According to r2SCAN+rVV10, Bi3FeO7 (space group C2221) has a calculated electronic band gap of 0.0 eV. At the HSE06+D3 level, PtNa<sub>2</sub>Se<sub>2</sub> (space group Cmc2<sub>1</sub>, No. 36) shows a calculated electronic band gap of 1.9 eV.